Calculated properties

reaction (MeCp)* → cyclo[C(CH2)CHCHCHCH]* + H* on Ru(0001)
functional: optB88-vdW//rev-vdW-DF2
remark: the same calculation in rev-vdW-DF2 missed its lab check
barrier height from the adsorbed reactant to the transition state: 0.29 eV

the reaction MoO2(NH3)* → MoO2* + NH3* on Mo/N-terminated β-Mo2N(001)
functional: rev-vdW-DF2
remark: this method missed its lab check
barrier height from the adsorbed reactant to the transition state: 0.66 eV

reaction Co(CH3CH(CH3)NC(CH2)NCH(CH3)CH3)(iPr-amd)* → Co(iPr-amd)* + CH3CH(CH3)NC(CH2)NCH(CH3)CH3* on Si-terminated CoSi2(111), iPr-amd: N,N'-diisopropylacetamidinate
functional: optB88-vdW//rev-vdW-DF2
remark: the same calculation in rev-vdW-DF2 missed its lab check
barrier height from the adsorbed reactant to the transition state: 0.63 eV

the reaction SiH2Cl* → SiHCl* + H* on W(110)
functional: optB88-vdW//rev-vdW-DF2
remark: the same calculation in rev-vdW-DF2 missed its lab check
barrier height from the adsorbed reactant to the transition state: 0.04 eV

the reaction CH2C(O)CHC(C)O* → CHC(O)CHC(C)O* + H* on Mo(111)
functional: r²SCAN+rVV10//rev-vdW-DF2
remark: the same calculation in rev-vdW-DF2 missed its lab check
barrier height from the adsorbed reactant to the transition state: 1.28 eV

reaction C2* → 2 C* on Si-terminated C49-TiSi2(021) (axes a < c < b)
functional: RPBE//rev-vdW-DF2
barrier height from the adsorbed reactant to the transition state: 1.02 eV

scission of surface-bound CH₂NCC into surface-bound CH₂ and CCN on the Ni/Si termination of NiSi(111)
functional: rev-vdW-DF2
remark: this method missed its lab check
barrier height from the adsorbed reactant to the transition state: 1.32 eV

the reaction Rh(CH2CHCH2)2(CH2CHCH)* → Rh(CH2CHCH2)2* + CH2CHCH* on Rh(111)
functional: r²SCAN+rVV10//rev-vdW-DF2
remark: the same calculation in rev-vdW-DF2 missed its lab check; the saddle has no imaginary mode on a rigid slab; the slab's lower magnetic state isn't used
barrier height from the adsorbed reactant to the transition state: 0.15 eV

the reaction CpH* → (Cp)* + H* on Co/Si-terminated CoSi(100)
functional: RPBE//rev-vdW-DF2
barrier height from the adsorbed reactant to the transition state: 0.62 eV
ETS − E(gas-phase reactant): 0.28 eV

the reaction Ru(CH2C(CH)CH2)(CO)3* → Ru(CO)3* + CH2C(CH)CH2* on Ru/Si-terminated CsCl-type RuSi(110)
functional: optB88-vdW//rev-vdW-DF2
remark: the same calculation in rev-vdW-DF2 missed its lab check
barrier height from the adsorbed reactant to the transition state: 1.00 eV

surface reaction SiO(ads) → O(ads) + Si(ads) on Si-terminated t-WSi₂(112), t = tetragonal
functional: rev-vdW-DF2
remark: this method missed its lab check
barrier height from the adsorbed reactant to the transition state: 0.39 eV
ETS − E(gas-phase reactant): -2.06 eV

surface decomposition of CH₃O* to CH₃* + O* on the Al termination of Al₃Ta(110)
functional: rev-vdW-DF2
remark: this method missed its lab check; a structure isn't fully relaxed
barrier height from the adsorbed reactant to the transition state: 1.54 eV

the reaction SiIOC(CH3)(CHC(CH3)(O))* → SiOC(CH3)(CHC(CH3)(O))* + I* on Si-terminated MnP-type RhSi(011) (axes b < a < c)
functional: rev-vdW-DF2
remark: this method missed its lab check
barrier height from the adsorbed reactant to the transition state: 0.82 eV

SiI₂OC(CH₃)(CHC(CH₃)(O))(a) fragmentation to acac(a) + SiI₂(a) on (111)-oriented NiSi₂ with a terminating layer of Si, acac: acetylacetonate
functional: r²SCAN+rVV10//rev-vdW-DF2
remark: the same calculation in rev-vdW-DF2 missed its lab check; a reactant or product has no intact minimum; further bonds break past the saddle
barrier height from the adsorbed reactant to the transition state: 1.69 eV

reaction [CH3][N]1[Si]2[N]([CH3])[C]12[CH3]* → cyclo[C(CH3)N(CH3)SiN(CH3)]* on Ir(111)
functional: r²SCAN+rVV10//rev-vdW-DF2
remark: the same calculation in rev-vdW-DF2 missed its lab check; an earlier saddle may be higher; further bonds break past the saddle
barrier height from the adsorbed reactant to the transition state: 1.07 eV

cyclo[CCHCHCHCHCH](ads) → CHCHCHCHCHC(ads) on Ni(111)
functional: rev-vdW-DF2
remark: this method missed its lab check
barrier height from the adsorbed reactant to the transition state: 0.67 eV

scission of CH₂OH* into CHOH* and H* on the (011) face of PtSi terminated by Si (axes b < a < c)
functional: optB88-vdW//rev-vdW-DF2
remark: the same calculation in rev-vdW-DF2 missed its lab check; the barrier may be too low, as DFT didn't follow the whole path
barrier height from the adsorbed reactant to the transition state: 1.34 eV

surface decomposition of SiHF₃* to SiHF₂* + F* on the Si termination of NbSi₂(101̄2)
functional: r²SCAN+rVV10//rev-vdW-DF2
remark: the same calculation in rev-vdW-DF2 missed its lab check
barrier height from the adsorbed reactant to the transition state: 0.30 eV
ETS − E(gas-phase reactant): 0.04 eV

elementary step CH₃OH* + * → CH₂OH* + H* on θ-CuAl₂(001) with Al termination
functional: r²SCAN+rVV10//rev-vdW-DF2
remark: the same calculation in rev-vdW-DF2 missed its lab check
barrier height from the adsorbed reactant to the transition state: 1.62 eV
ETS − E(gas-phase reactant): 0.72 eV

surface dissociation step CH₃CH₂C* + * → CH₃CHC* + H* on Al/Sc-terminated Al₃Sc(111)
functional: r²SCAN+rVV10//rev-vdW-DF2
remark: the same calculation in rev-vdW-DF2 missed its lab check
barrier height from the adsorbed reactant to the transition state: 0.50 eV

SiFI₃* → SiFI₂* + I* on the Si-terminated (101̄1) surface of hexagonal MoSi₂
functional: RPBE//rev-vdW-DF2
remark: the reactant is unbound in this method, so this means little
barrier height from the adsorbed reactant to the transition state: 0.64 eV

surface dissociation step CH₃CH₂CH₂* + * → CH₃CH₂CH* + H* on N/Ti-terminated TiN(100)
functional: RPBE//rev-vdW-DF2
barrier height from the adsorbed reactant to the transition state: 2.29 eV

the reaction Al(N(CH3)2)F* → AlF* + N(CH3)2* on Al-terminated Al3Ti(110)
functional: r²SCAN+rVV10//rev-vdW-DF2
remark: the same calculation in rev-vdW-DF2 missed its lab check
barrier height from the adsorbed reactant to the transition state: 1.02 eV

transfer of one H atom from adsorbed cyclo[CH₂CHCHCHCHCH] to the Cu(111) surface to leave adsorbed C₆H₆
functional: rev-vdW-DF2
remark: this method missed its lab check
barrier height from the adsorbed reactant to the transition state: 0.60 eV

surface dissociation step CHCCHCC* + * → CCCHCC* + H* on Al/Ni-terminated NiAl(110)
functional: optB88-vdW//rev-vdW-DF2
remark: the same calculation in rev-vdW-DF2 missed its lab check
barrier height from the adsorbed reactant to the transition state: 1.07 eV

reaction Hf(N(CH3)2)(NH)* → Hf(N(CH3)2)N* + H* on Hf/N-terminated HfN(100)
functional: optB88-vdW//rev-vdW-DF2
remark: the same calculation in rev-vdW-DF2 missed its lab check; the program warned about an electronic state; the barrier may be too low, as DFT didn't follow the whole path
barrier height from the adsorbed reactant to the transition state: 1.22 eV

dissociation of surface-bound cyclo[CH(SiI)CHCHCHCH] into cyclo[CH(Si)CHCHCHCH]* and I* on Mo₃Si(110) terminated by Si
functional: optB88-vdW//rev-vdW-DF2
remark: the same calculation in rev-vdW-DF2 missed its lab check
barrier height from the adsorbed reactant to the transition state: 0.19 eV

the reaction CH2NH2* → CH2NH* + H* on Si-terminated HfSi(210) (axes b < c < a)
functional: RPBE//rev-vdW-DF2
barrier height from the adsorbed reactant to the transition state: 0.99 eV

reaction CoCp2* → Co(cyclo[CCHCHCHCH])(Cp)* + H* on Co(0001)
functional: rev-vdW-DF2
remark: this method missed its lab check; it probably has a faster way to split
barrier height from the adsorbed reactant to the transition state: 0.27 eV
ETS − E(gas-phase reactant): -1.14 eV

TiSi(210) surface reaction SiBrCH₃* → SiCH₃* + Br* (Si-terminated slab, cell edges b < c < a)
functional: r²SCAN+rVV10//rev-vdW-DF2
remark: the same calculation in rev-vdW-DF2 missed its lab check
barrier height from the adsorbed reactant to the transition state: 0.23 eV

the reaction AlF2* → AlF* + F* on Al/Ir-terminated IrAl(110)
functional: r²SCAN+rVV10//rev-vdW-DF2
remark: the same calculation in rev-vdW-DF2 missed its lab check
barrier height from the adsorbed reactant to the transition state: 1.14 eV

Ru(CH₃)Cl₃(ads) → RuCl₃(ads) + CH₃(ads) on RuAl(100) with Al termination
functional: optB88-vdW//rev-vdW-DF2
remark: the same calculation in rev-vdW-DF2 missed its lab check; further bonds break past the saddle
barrier height from the adsorbed reactant to the transition state: 1.04 eV